First-principles data

When the bond-breaking step CH3CH2I* → C2H5* + I* on iodine-precovered rhodium (111), 5.0 I nm⁻² (in-plane cell area 1.01 nm²) is calculated with RPBE//rev-vdW-DF2 (remark: any barrier to entering the layer is left out), the transition-state energy relative to the gas-phase reactant is 1.60 eV.
We ran rev-vdW-DF2 on the transfer of one hydrogen atom from CH3CH2I* to the surface, leaving CH2CH2I*, on Mo(110) initially covered with 2.3 Cp rings/nm² (in-plane cell area 1.75 nm²) (remark: this method missed its lab check on clean surfaces' barriers; any barrier to entering the layer is left out; the saddle is mainly another motion than the bond's breaking; further bonds break past the saddle) and found that its transition-state energy relative to the gas-phase reactant is -1.18 eV.
We ran r2SCAN+rVV10//rev-vdW-DF2 on H2O* → OH* + H* on Ru(0001) precovered with 2.9 CH2CHCH2/nm² (in-plane cell area 1.02 nm²) (remark: the same calculation in rev-vdW-DF2 missed its lab check on clean surfaces' barriers; any barrier to entering the layer is left out) and found that its transition-state energy relative to the gas-phase reactant is 0.04 eV.
We ran r2SCAN+rVV10//rev-vdW-DF2 on the reaction Ru(Me-amd)2(CO)2* → Ru(CH3NC(CH3)NCH2)(Me-amd)(CO)2* + H* on Al-terminated RuAl(100) precovered with 2.5 CH3 per nm² (1.61 nm² cell, Me-amd: N,N'-dimethylacetamidinate) (remark: the same calculation in rev-vdW-DF2 missed its lab check on clean surfaces' barriers; the barrier may be far too high, as the path may not begin at the reactant's lowest pose; any barrier to entering the layer is left out) and found that its transition-state energy relative to the gas-phase reactant is -1.19 eV.
We ran optB88-vdW//rev-vdW-DF2 on the surface reaction SiH2I2* → SiH2I* + I* on silicon-terminated Mo3Si(110) precovered with 3.0 CO/nm² (in-plane cell area 1.35 nm²) (remark: the same calculation in rev-vdW-DF2 missed its lab check on clean surfaces' barriers) and found that its transition-state energy relative to the gas-phase reactant is -1.52 eV and its coverage-induced shift of the transition-state energy from its clean-surface value, both relative to the gas phase is 0.06 eV.
We ran rev-vdW-DF2 on the reaction HCOOH* → HCO* + OH* on Ir(111) precovered with 1.9 hfac per nm² (1.61 nm² cell, hfac: hexafluoroacetylacetonate) (remark: this method missed its lab check on clean surfaces' barriers; any barrier to entering the layer is left out) and found that its transition-state energy relative to the gas-phase reactant is -0.27 eV.
When the reaction Ti(CH3)Cl3* → TiCl3* + CH3* on Si-terminated C54-TiSi2(111) precovered with 10.3 Cl per nm² (1.36 nm² cell) is calculated with optB88-vdW//rev-vdW-DF2 (remark: the same calculation in rev-vdW-DF2 missed its lab check on clean surfaces' barriers; the layer has a lower arrangement that the search missed; the surface itself rearranges; counts from the reactant's rearranged layer; may include a further rebuilding of the surface), the transition-state energy relative to the gas-phase reactant is 0.53 eV.
When the dissociation of SiH3N(CH3)2* into SiH2N(CH3)2* and H* on the Si-terminated (112) surface of tetragonal MoSi2 precovered with 16.9 Si/nm² (in-plane cell area 1.24 nm²) is calculated with RPBE//rev-vdW-DF2 (remark: the layer has a lower arrangement that the search missed; the surface itself rearranges; the layer rearranges into a lower form than its reference), the transition-state energy relative to the gas-phase reactant is 0.90 eV.
When the reaction NiCp(NO)* → Ni(NO)* + (Cp)* on Ni/Si-terminated NiSi(111) precovered with 4.3 I per nm² (in-plane cell area 1.16 nm²) is calculated with rev-vdW-DF2 (remark: this method missed its lab check on clean surfaces' barriers; the saddle has no imaginary mode on a rigid slab; the layer rearranges into a higher form than its reference, and a lower one may exist; DFT didn't follow the whole path; the saddle is mainly another motion than the bond's breaking; further bonds break past the saddle), the transition-state energy relative to the gas-phase reactant is -0.45 eV and the coverage-induced shift of the transition-state energy from its clean-surface value, both relative to the gas phase is 1.17 eV.